Calculated properties

Cu3Au-type PbPt3 by r²SCAN => free-carrier plasma frequency 2.14 eV, square root of the mean-square Fermi velocity 3.13 ×10⁵ m/s, resistivity–mean free path product (ρλ) 37.1 ×10⁻¹⁶ Ω m²
hexagonal In3AgRh2La3 (P-62m, hexagonal) by r²SCAN => mean atomic volume 24.0 Å³ per atom